Simulation summary

r²SCAN+U run on Mn2BiSrO6 (Cm) finished: elastic constant C11 = 200 GPa, elastic constant C12 = 101 GPa, elastic constant C13 = 103 GPa, elastic constant C22 = 233 GPa, elastic constant C23 = 111 GPa, elastic constant C33 = 228 GPa